First-principles data

Crystal & Space group & Case & Method & Remark & Result \\
\hline
baddeleyite-type HfO2 & - & Hf-site Cr (CrHf), M_tot = 3 μ_B at q = -1, M_tot = 4 μ_B at q = -2 & r²SCAN + one-dimensional multiphonon theory with HSE06 coupling & one vibration describes it poorly; from an extrapolated curve; other routes probably dominate; such values missed their lab check badly, and real capture can be far faster & direct nonradiative multiphonon electron capture cross section at room temperature, initial charge state -1 5.9e-20 cm² \\
4H-SiC & #186 & vacant C site (VC), C(k) site, total magnetization 0 μ_B (q = 0) and 1 μ_B (q = -1) & DD-r²SCAN + one-dimensional multiphonon theory with HSE06 coupling & a lower electronic state was found; one charge is never the lowest (negative U); the carrier changes its orbital on the way; from an extrapolated curve; such values missed their lab check badly, and real capture can be far faster & direct nonradiative multiphonon electron capture cross section at room temperature, initial charge state 0 1.8e-16 cm² \\